Computed values

[r2SCAN meta-GGA] Cr5 Ni1 Rh6 in Immm, #71: per-atom electron population of the occupied Cr(3d) states = 4.9, centre of gravity of the occupied Cr 3d states with respect to the Fermi energy = -1.99 eV, per-atom electron population of the occupied Ni(3d) states = 8.8, centre of gravity of the occupied Ni 3d states with respect to the Fermi energy = -1.90 eV, per-atom electron population of the occupied Rh(4d) states = 8.3, centre of gravity of the occupied Rh 4d states with respect to the Fermi energy = -2.89 eV
[r2SCAN+rVV10] Cs3 H1 Te1 in Pm-3m, #221: per-atom electron population of the occupied Te(5p) states = 5.3, tellurium 5p band centre (filled states only, valence band top at zero) = -0.44 eV
[r2SCAN meta-GGA] N8 Nb3 Sc3 Ti1 in R-3m, #166: per-atom electron population of the occupied N(2p) states = 4.1, centre of gravity of the occupied N 2p states with respect to the Fermi energy = -4.54 eV
[r2SCAN+rVV10] C14H22Cl4N4 in P-1: per-atom electron population of the occupied Cl(3p) states = 5.7, chlorine 3p band centre (filled states only, valence band top at zero) = -0.42 eV
[r2SCAN meta-GGA] As2 Pd1 Ti2 in P63/mmc, #194: per-atom electron population of the occupied Ti(3d) states = 2.9, centre of gravity of the occupied Ti 3d states with respect to the Fermi energy = -2.13 eV, per-atom electron population of the occupied Pd(4d) states = 9.1, centre of gravity of the occupied Pd 4d states with respect to the Fermi energy = -4.54 eV, per-atom electron population of the occupied As(4s) states = 1.6, centre of gravity of the occupied As 4s states with respect to the Fermi energy = -12.27 eV
[r2SCAN meta-GGA] Mn4 Ni15 Sb1 in P4/mmm, #123: per-atom electron population of the occupied Sb(5p) states = 3.6, centre of gravity of the occupied Sb 5p states with respect to the Fermi energy = -5.46 eV
[r2SCAN meta-GGA] La3VN5 in I4/mcm: per-atom electron population of the occupied N(2p) states = 3.9, centre of gravity of the occupied N 2p states with respect to the Fermi energy = -1.84 eV
[r2SCAN meta-GGA] Ag4 Mg1 Y1 in C2/m, #12: per-atom electron population of the occupied Y(4d) states = 2.3, centre of gravity of the occupied Y 4d states with respect to the Fermi energy = -2.13 eV, per-atom electron population of the occupied Ag(4d) states = 9.8, centre of gravity of the occupied Ag 4d states with respect to the Fermi energy = -5.08 eV
[r2SCAN+rVV10] Li2HgGa2Cl6 in P-1: per-atom electron population of the occupied Hg(5d) states = 10, mercury 5d band centre (filled states only, valence band top at zero) = -4.25 eV, per-atom electron population of the occupied Ga(4s) states = 1.0, gallium 4s band centre (filled states only, valence band top at zero) = -6.81 eV, per-atom electron population of the occupied Ga(4p) states = 1.5, per-atom electron population of the occupied Cl(3p) states = 5.5
[r2SCAN meta-GGA] Co13 La6 Tl1 in I4/mcm, #140: per-atom electron population of the occupied La(5d) states = 2.3, centre of gravity of the occupied La 5d states with respect to the Fermi energy = -1.58 eV, per-atom electron population of the occupied La(4f) states = 0.2, centre of gravity of the occupied La 4f states with respect to the Fermi energy = -1.15 eV, per-atom electron population of the occupied Co(3d) states = 7.7, centre of gravity of the occupied Co 3d states with respect to the Fermi energy = -2.64 eV
[r2SCAN+rVV10] C32H40Cl4N2Pd in P-1, #2: per-atom electron population of the occupied N(2p) states = 2.5, nitrogen 2p band centre (filled states only, valence band top at zero) = -6.74 eV, per-atom electron population of the occupied H(1s) states = 0.7, hydrogen 1s band centre (filled states only, valence band top at zero) = -5.84 eV, per-atom electron population of the occupied Pd(4d) states = 8.8, palladium 4d band centre (filled states only, valence band top at zero) = -1.40 eV
[r2SCAN meta-GGA] Pa2CoC2 in I4/mmm: per-atom electron population of the occupied Pa(6d) states = 2.8, per-atom electron population of the occupied Pa(5f) states = 1.5, centre of gravity of the occupied Pa 5f states with respect to the Fermi energy = -1.76 eV, per-atom electron population of the occupied Co(3d) states = 7.7, centre of gravity of the occupied Co 3d states with respect to the Fermi energy = -2.20 eV, per-atom electron population of the occupied C(2p) states = 3.0
[r2SCAN+U] Ba1 Ni1 O4 Pd1 in Imma, #74: per-atom electron population of the occupied O(2p) states = 5.1, oxygen 2p band centre (filled states only, valence band top at zero) = -3.17 eV
[r2SCAN meta-GGA] Al3 Ge1 Ni12 in P4/mmm, #123: per-atom electron population of the occupied Ge(4p) states = 3.0, centre of gravity of the occupied Ge 4p states with respect to the Fermi energy = -4.99 eV
[r2SCAN meta-GGA] La4Ni3Sn in Pmm2: per-atom electron population of the occupied Sn(5s) states = 1.3, centre of gravity of the occupied Sn 5s states with respect to the Fermi energy = -7.51 eV, per-atom electron population of the occupied Sn(5p) states = 2.9, centre of gravity of the occupied Sn 5p states with respect to the Fermi energy = -2.14 eV
[r2SCAN meta-GGA] Na2SO4-V: per-atom electron population of the occupied S(3p) states = 1.2, sulfur 3p band centre (filled states only, valence band top at zero) = -5.89 eV, per-atom electron population of the occupied O(2p) states = 5.0, oxygen 2p band centre (filled states only, valence band top at zero) = -2.60 eV